bare Ru(0001), C atom (in C7H9Ru; bonded to 3 H and C) of the adsorbed product of the step Ru(EtCp)2 → Ru(EtCp)* + EtCp*, coverage 0.99 per nm² / r2SCAN ΔSCF on r2SCAN+rVV10 geometries (remark: not checked against measurements; the product may have lower forms) / core-level C 1s binding-energy shift (relative to C bonded to 3 H and C in gaseous Ru(EtCp)2, after adding the adsorbate-free surface's work function): -0.41 eV / initial-state part of the C 1s shift (relative to C bonded to 3 H and C in gaseous Ru(EtCp)2, after adding the adsorbate-free surface's work function): 1.40 eV / final-state (screening) part of the C 1s shift (relative to C bonded to 3 H and C in gaseous Ru(EtCp)2, after adding the adsorbate-free surface's work function): -1.81 eV
bare α-Al2O3(0001), C atom (bonded to 3 F and C; one of 2 alike) of intact adsorbed hexafluoroacetylacetone (enol), coverage 0.73 per nm² / PBEsol ΔSCF on r2SCAN+rVV10 geometries (remark: not checked against measurements; at best metastable, as a reacted form is lower; a bond of the surface opens; less sure, as electrons probably drifted into a level that the hole pulls down) / core-level C 1s binding-energy shift relative to C bonded to 3 F and C in gaseous Hhfac, a mean over 2 such atoms: -0.99 eV
monoclinic ZrO2(-111) hydroxylated to 4.5 bridged OH groups/nm², C atom (in C4H10O3P; bonded to 2 H and 2 C; one of 2 alike) of reacted BuPO3H2 (split into C4H10O3P (on Zr) and H (on O)), 0.75 nm⁻² coverage / r2SCAN ΔSCF on r2SCAN+rVV10 geometries (remark: not checked against measurements; other products may be lower) / core-level C 1s binding-energy shift (relative to C bonded to 2 H and 2 C in gaseous BuPO3H2, a mean over 2 such atoms): -0.81 eV / initial-state part of the C 1s shift (relative to C bonded to 2 H and 2 C in gaseous BuPO3H2, a mean over 2 such atoms): -0.03 eV / final-state (screening) part of the C 1s shift (relative to C bonded to 2 H and 2 C in gaseous BuPO3H2, a mean over 2 such atoms): -0.78 eV
Ge(100)-(2×1):H with H–Ge–Ge–H dimers, C atom (in C4H12NSi; bonded to 2 H, N and C; one of 2 alike) of the adsorbed product of the step Ge-H* + SiH2(NEt2)2 → Ge-SiH2(NEt2)* + HNEt2, 0.78 nm⁻² coverage / HSE06 ΔSCF on r2SCAN+rVV10 geometries (remark: not checked against measurements; the product may have lower forms) / core-level C 1s binding-energy shift relative to C bonded to 2 H, N and C in gaseous SiH2(NEt2)2: -0.66 eV
uncovered (111) face of nickel, C atom (in CO; bonded to O, and to 3 Ni of the surface) of the adsorbed product of the step CoCp(CO)2 → Co(C5H5)(CO)* + CO*, 1.20 nm⁻² coverage / PBEsol ΔSCF on r2SCAN+rVV10 geometries (remark: not checked against measurements; the product may have lower forms) / C 1s binding energy plus the adsorbate-free surface's work function, minus the 1s binding energy of C bonded to O and Co in gas-phase CoCp(CO)2: -2.10 eV
bare Si(100), with buckled dimers (p(2×2)), C atom (bonded to H and 2 C, and to Si of the surface; one of 2 alike) of intact adsorbed phenol, coverage 0.85 per nm² / PBEsol ΔSCF on r2SCAN+rVV10 geometries (remark: not checked against measurements) / core-level C 1s binding-energy shift (relative to C bonded to H and 2 C in gaseous phenol, a mean over 2 such atoms): -0.88 eV
fluorinated ZnO(10-10) (wurtzite) with F at 11.9 per nm², C atom (in C5HF6O2; bonded to 3 F and C; one of 2 alike) of reacted hexafluoroacetylacetone (enol) (split into C5HF6O2 (on Zn) and H (on O)), 0.75 nm⁻² coverage / r2SCAN ΔSCF on r2SCAN+rVV10 geometries (remark: not checked against measurements; the surface is metastable, as it has a lower form; other products may be lower) / core-level C 1s binding-energy shift relative to C bonded to 3 F and C in gaseous Hhfac, a mean over 2 such atoms: -0.59 eV / initial-state part of the C 1s shift (relative to C bonded to 3 F and C in gaseous Hhfac, a mean over 2 such atoms): 0.48 eV / final-state (screening) part of the C 1s shift (relative to C bonded to 3 F and C in gaseous Hhfac, a mean over 2 such atoms): -1.07 eV
β-Si3N4(0001) with 6.0 NH2 and 6.0 NH per nm², C atom (in a molecule with no bond to the surface; bonded to 3 H and C; one of 9 alike) of intact adsorbed Ta(NtBu)(NEt2)3, coverage 0.67 per nm² / PBEsol ΔSCF on r2SCAN+rVV10 geometries (remark: not checked against measurements) / core-level C 1s binding-energy shift (relative to C bonded to 3 H and C in gaseous Ta(NtBu)(NEt2)3, a mean over 9 such atoms): -0.85 eV
bare monoclinic-phase HfO2 (001) substrate, C atom (in C5HF6O2; bonded to H and 2 C) of reacted hexafluoroacetylacetone (enol) (split into C5HF6O2 (on Hf and O) and H (on O)), 0.95 nm⁻² coverage / PBEsol ΔSCF on r2SCAN+rVV10 geometries (remark: not checked against measurements; the surface is metastable, as it has a lower form; other products may be lower) / C 1s binding energy shift vs. C bound to H and 2 C in gaseous hexafluoroacetylacetone: -2.20 eV
α-cristobalite SiO2(101) surface with 4.9 single silanol groups per nm², C atom (in C6H17HfN2S; bonded to 3 H and N; one of 2 alike) of the adsorbed product of the step O-Hf(NEtMe)3* + H2S → O-Hf(NEtMe)2(SH)* + HNEtMe (earlier: Hf(NEtMe)4 binds at O-H and loses NEtMe as HNEtMe), 0.61 nm⁻² coverage / PBEsol ΔSCF on r2SCAN+rVV10 geometries (remark: not checked against measurements; the product may have lower forms) / core-level C 1s binding-energy shift relative to C bonded to 3 H and N in gaseous Hf(NEtMe)4, a mean over 4 such atoms: -0.18 eV
bare Mo(110), C atom (bonded to 2 H and 2 C; C-C 1.52 to 1.53 Å) of intact adsorbed BuPO3H2, coverage 0.65 per nm² / RPBE ΔSCF on r2SCAN+rVV10 geometries (remark: not checked against measurements) / core-level C 1s binding-energy shift (relative to C bonded to 2 H and 2 C in gaseous BuPO3H2, 1.52 and 1.52 Å from its heavy neighbours, after adding the adsorbate-free surface's work function): -1.24 eV
clean TiN(100), C atom (bonded to 3 H and N; one of 6 alike) of intact adsorbed HfCp(NMe2)3, 0.86 nm⁻² coverage / PBEsol ΔSCF on r2SCAN+rVV10 geometries (remark: not checked against measurements; the hole is probably overscreened in this small cell) / chemical shift ΔEb of the C 1s core level, vacuum-referenced by adding the adsorbate-free surface's work function, relative to C bound to 3 H and N in an isolated HfCp(NMe2)3 molecule: -1.68 eV
SiO2 on a 4H-SiC(1-100) substrate, C atom (bonded to 1 C at 1.46 Å and 3 Si at 1.89 to 1.91 Å; bonded to the added C; 0.3 Å into the 4H-SiC from the interface) at interstitial C (charge -1; spin moment 1 μB; 1.1 Å into the amorphous SiO2 from the interface) in a stack / HSE06 ΔSCF (remark: atoms' shifts narrowly missed their lab check; one small model of the interface; the mean of any spin-split line; includes a wider rearrangement of the stack; atoms move off their sites) / C 1s CLS vs. the same atom with the defect absent: -1.19 eV
bare W(110), C atom (in C12H30MoN4; bonded to 3 H and N; one of 4 alike) of reacted Mo(NtBu)2(NMe2)2 (split into C10H24MoN3 (on W) and C2H6N (on W)), coverage 0.67 per nm² / RPBE ΔSCF on r2SCAN+rVV10 geometries (remark: not checked against measurements; other products may be lower) / core-level C 1s binding-energy shift (relative to C bonded to 3 H and N in gaseous Mo(NtBu)2(NMe2)2, after adding the adsorbate-free surface's work function): -0.84 eV
TaN(100) (cubic, clean, distorted), C atom (bonded to H and 2 C, and to Ta of the surface; C-C 1.47 to 1.57 Å, C-surface Ta 2.28 Å) of intact adsorbed MgCp2, 0.65 nm⁻² coverage / RPBE ΔSCF on r2SCAN+rVV10 geometries (remark: not checked against measurements; the thin slab distorts; the surface is metastable, as it has a lower form; partly dissociated, with a bond stretched by over 18%; the slab is probably too thin, so it may be 0.4 eV off) / core-level C 1s binding-energy shift (relative to C bonded to H, 2 C and Mg in gaseous MgCp2, after adding the adsorbate-free surface's work function): -2.72 eV
uncovered (111) face of iridium, C atom (in C10H9Co2O4; bonded to C, and to 3 Ir of the surface) of reacted dicobalt hexacarbonyl tert-butylacetylene (split into C10H9Co2O4 (on Ir), 2 × CO (on Ir) and H (on Ir)), 0.63 nm⁻² coverage / r2SCAN ΔSCF on r2SCAN+rVV10 geometries (remark: not checked against measurements; other products may be lower) / core-level C 1s binding-energy shift (relative to C bonded to H, C and 2 Co in gaseous CCTBA, after adding the adsorbate-free surface's work function): -0.52 eV / initial-state part of the C 1s shift (relative to C bonded to H, C and 2 Co in gaseous CCTBA, after adding the adsorbate-free surface's work function): 1.90 eV / final-state (screening) part of the C 1s shift (relative to C bonded to H, C and 2 Co in gaseous CCTBA, after adding the adsorbate-free surface's work function): -2.42 eV
hydroxylated anatase TiO2(001) at a terminal OH coverage of 4.7 nm⁻², C atom (bonded to 3 H and N; one of 2 alike) of intact adsorbed 1,3-dimethylimidazol-2-ylidene, 0.78 nm⁻² coverage / PBEsol ΔSCF on r2SCAN+rVV10 geometries (remark: not checked against measurements; the real surface's full reconstruction is left out; at best metastable, as a reacted form is lower) / core-level C 1s binding-energy shift (relative to C bonded to 3 H and N in gaseous IMe): -0.43 eV
4H-SiC [P63mc], Sc dopant on a Si site adjacent to a C interstitial, 4H polytype, charge -1, on the Si site with 4 C at 1.88 to 1.89 Å and the C site with 4 Si at 1.89 Å, atom: C with 3 Si at 1.80 to 1.81 Å and 1 Sc at 2.14 Å, 2.1 Å from the defect / r2SCAN ΔSCF (remark: such values missed their lab check) / ΔEB(C 1s) relative to the same site in the perfect lattice: -1.79 eV / C 1s BE shift referenced to the mean over C sites in the pristine host: -1.81 eV / C 1s initial-state CLS vs. the equivalent site in defect-free bulk: -1.73 eV / final-state contribution to the C 1s core-level shift relative to the same site in the perfect crystal: -0.06 eV
uncovered (111) face of copper, C atom (in CH3; bonded to 3 H, and to 3 Cu of the surface) of the adsorbed product of the step AlMe2(OiPr) → AlMe(OiPr)* + Me*, 1.14 nm⁻² coverage / RPBE ΔSCF on r2SCAN+rVV10 geometries (remark: not checked against measurements; the product may have lower forms) / C 1s core-level shift vs. C bonded to 3 H and Al in gaseous AlMe2(OiPr) (adsorbate-free surface work function added): -1.18 eV
uncovered (111) face of rhodium, C atom (in C10H10Co2O4; bonded to O and Co, and to Rh of the surface) of reacted dicobalt hexacarbonyl tert-butylacetylene (split into C10H10Co2O4 (on Rh) and 2 × CO (on Rh)), 1.01 nm⁻² coverage / r2SCAN ΔSCF on r2SCAN+rVV10 geometries (remark: not checked against measurements; other products may be lower) / core-level C 1s binding-energy shift (relative to C bonded to O and Co in gaseous CCTBA, a mean over 6 such atoms, after adding the adsorbate-free surface's work function): -2.67 eV / initial-state part of the C 1s shift (relative to C bonded to O and Co in gaseous CCTBA, a mean over 6 such atoms, after adding the adsorbate-free surface's work function): -0.06 eV / final-state (screening) part of the C 1s shift (relative to C bonded to O and Co in gaseous CCTBA, a mean over 6 such atoms, after adding the adsorbate-free surface's work function): -2.61 eV
bare C54-TiSi2(001), C atom (in C6MoO5; bonded to O and Mo; C-O 1.15 Å, C-Mo 2.05 Å; one of 4 alike) of reacted Mo(CO)6 (split into C6MoO5 (on Si and Ti) and O (on Si and Ti)), coverage 0.64 per nm² / r2SCAN ΔSCF on r2SCAN+rVV10 geometries (remark: not checked against measurements; the thin slab distorts; the surface is metastable, as it has a lower form; other products may be lower) / C 1s core-level shift (work function of the adsorbate-free surface added) with respect to C bound to O and Mo in gaseous molybdenum hexacarbonyl: -3.54 eV / initial-state part of the C 1s shift (relative to C bonded to O and Mo in gaseous hexacarbonylmolybdenum, after adding the adsorbate-free surface's work function): -1.00 eV / final-state (screening) part of the C 1s shift (relative to C bonded to O and Mo in gaseous hexacarbonylmolybdenum, after adding the adsorbate-free surface's work function): -2.54 eV
clean GaN(10-10), C atom (in C5HF6O2; bonded to O and 2 C) of reacted hexafluoroacetylacetone (enol) (split into C5HF6O2 (on Ga and N) and H (on N)), 1.01 nm⁻² coverage / PBEsol ΔSCF on r2SCAN+rVV10 geometries (remark: not checked against measurements; other products may be lower) / C 1s core-level shift (CLS) with respect to the C atom of the free Hhfac molecule that is bonded to O and 2 C and lies 1.31, 1.36 and 1.52 Å from its heavy neighbours: -2.49 eV